PBEsol gives NiRh3Al4 (Im-3m) a bulk modulus of 201 GPa.

PET-OMAD-S (machine-learned potential) gives B2 NiAl (Pm-3m) a bulk modulus of 156 GPa. Measurements on NiAl (Pm-3m) find a bulk modulus of 166 GPa.

PBEsol predicts that PbSb2O6-type calcium metaantimonate (P-31m, No. 162) has a bulk modulus of 105 GPa.

PBEsol predicts that hexagonal indium(III) nitride (at 3 GPa) has a bulk modulus of 150 GPa. In experiments on InN (wurtzite, P63mc) at ambient pressure, the bulk modulus is 144 GPa (X-ray diffraction).

PET-OMAD-S (machine-learned potential) predicts that the lutetium copper sulfide LuCuS2 (P3m1, No. 156) has a bulk modulus of 78 GPa.

PBE predicts that rocksalt yttrium arsenide (Fm-3m, No. 225) has a bulk modulus of 77 GPa.

PBEsol gives B2 CaPd a bulk modulus of 64 GPa.

PBEsol gives the gallium aluminum nitride Ga2AlN3 (P3m1, No. 156) a bulk modulus of 193 GPa.

PBEsol gives rhombohedral silver bismuth selenide (R-3m, No. 166) a bulk modulus of 69 GPa.

PBE gives orthorhombic calcium chloride (Pnnm, No. 58) a bulk modulus of 22 GPa.

r2SCAN gives IrRhPt2 intermetallic (P3m1, No. 156) a bulk modulus of 291 GPa.

PET-MAD-S 1.6 (machine-learned potential) predicts that LaRuGa intermetallic (P4/nmm, No. 129) has a bulk modulus of 45 GPa.